Simulation summary

spinel MnFe2O4 [Fd-3m] / Boltzmann equation in r²SCAN+U / wave-like tunneling fraction of the lattice thermal conductivity at room temperature from the Boltzmann transport equation with r2SCAN+U 3.04 % / average frequency-normalised phonon broadening at room temperature at the r2SCAN+U level 1.9 %
RaCr2O6 [Cmcm] / Boltzmann equation in r²SCAN+U / wave-like tunneling fraction of the lattice thermal conductivity at room temperature from the Boltzmann transport equation with r2SCAN+U 8.37 % / mean fractional linewidth ⟨Γ/ω⟩ at room temperature from the r2SCAN+U phonon Boltzmann equation 2.47 %
LiNiTiO4 [C2/c] / Boltzmann equation in r²SCAN+U / wave-like tunneling fraction of the lattice thermal conductivity at room temperature from the Boltzmann transport equation with r2SCAN+U 7.16 % / average frequency-normalised phonon broadening at room temperature at the r2SCAN+U level 2.8 %
K2Cu3Ge5O14 [P-1] / Boltzmann equation in r²SCAN+U+rVV10 / wave-like tunneling fraction of the lattice thermal conductivity at room temperature from the Boltzmann transport equation with r2SCAN+U 19.55 % / mean relative phonon linewidth at room temperature (dispersion-corrected r2SCAN+U) 3.01 %
mullite-type Bi2Fe4O9 / Boltzmann equation in r²SCAN+U / wave-like tunneling fraction of the lattice thermal conductivity at room temperature from the Boltzmann transport equation with r2SCAN+U 12.82 % / mean fractional linewidth ⟨Γ/ω⟩ at room temperature from the r2SCAN+U phonon Boltzmann equation 3.03 %
inverse trirutile Cr2TeO6 / Boltzmann equation in r²SCAN+U / wave-like tunneling fraction of the lattice thermal conductivity at room temperature from the Boltzmann transport equation with r2SCAN+U 0.79 % / mean fractional linewidth ⟨Γ/ω⟩ at room temperature from the r2SCAN+U phonon Boltzmann equation 0.53 %
LiNiNbO4 [P4322] / Boltzmann equation in r²SCAN+U / wave-like tunneling fraction of the lattice thermal conductivity at room temperature from the Boltzmann transport equation with r2SCAN+U 12.00 % / mean fractional linewidth ⟨Γ/ω⟩ at room temperature from the r2SCAN+U phonon Boltzmann equation 4.40 %
Y3MoO6 [R-3] / Boltzmann equation in r²SCAN+U / wave-like tunneling fraction of the lattice thermal conductivity at room temperature from the Boltzmann transport equation with r2SCAN+U 2.98 % / average frequency-normalised phonon broadening at room temperature at the r2SCAN+U level 1.1 %
sodium manganese(III) oxide [Pmmn] / Boltzmann equation in r²SCAN+U / wave-like tunneling fraction of the lattice thermal conductivity at room temperature from the Boltzmann transport equation with r2SCAN+U 3.00 % / mean fractional linewidth ⟨Γ/ω⟩ at room temperature from the r2SCAN+U phonon Boltzmann equation 2.40 %
BaCu(PO4)F [P212121] / Boltzmann equation in r²SCAN+U / wave-like tunneling fraction of the lattice thermal conductivity at room temperature from the Boltzmann transport equation with r2SCAN+U 19.46 % / average frequency-normalised phonon broadening at room temperature at the r2SCAN+U level 3.1 %
Er2Cu9Ti12O36 [P-3] / Boltzmann equation in r²SCAN+U / wave-like tunneling fraction of the lattice thermal conductivity at room temperature from the Boltzmann transport equation with r2SCAN+U 61.72 % / average frequency-normalised phonon broadening at room temperature at the r2SCAN+U level 3.5 %
CuNiMnO4 [Imma] / Boltzmann equation in r²SCAN+U / wave-like tunneling fraction of the lattice thermal conductivity at room temperature from the Boltzmann transport equation with r2SCAN+U 7.99 % / mean fractional linewidth ⟨Γ/ω⟩ at room temperature from the r2SCAN+U phonon Boltzmann equation 3.15 %
Cd2Ni3O8 [C2/m] / Boltzmann equation in r²SCAN+U / wave-like tunneling fraction of the lattice thermal conductivity at room temperature from the Boltzmann transport equation with r2SCAN+U 1.73 % / ratio of maximum to minimum directional lattice thermal conductivity at room temperature from the Boltzmann transport equation with r2SCAN+U 1.48 / κ_lat along the lowest-conductivity axis (T = 300 K, BTE, r²SCAN+U) 10.06 W m-1 K-1 / average frequency-normalised phonon broadening at room temperature at the r2SCAN+U level 0.9 % / average lattice thermal conductivity at room temperature (r2SCAN+U) 12.63 W m-1 K-1
tetragonal spinel zinc manganese oxide / Boltzmann equation in r²SCAN+U / wave-like tunneling fraction of the lattice thermal conductivity at room temperature from the Boltzmann transport equation with r2SCAN+U 2.61 % / average frequency-normalised phonon broadening at room temperature at the r2SCAN+U level 1.4 %
Cu3MgV4O14 [P1] / Boltzmann equation in r²SCAN+U / wave-like tunneling fraction of the lattice thermal conductivity at room temperature from the Boltzmann transport equation with r2SCAN+U 40.90 % / average frequency-normalised phonon broadening at room temperature at the r2SCAN+U level 5.1 %
Ni5O6 [C2/m] / Boltzmann equation in r²SCAN+U / wave-like tunneling fraction of the lattice thermal conductivity at room temperature from the Boltzmann transport equation with r2SCAN+U 3.07 % / average frequency-normalised phonon broadening at room temperature at the r2SCAN+U level 1.5 %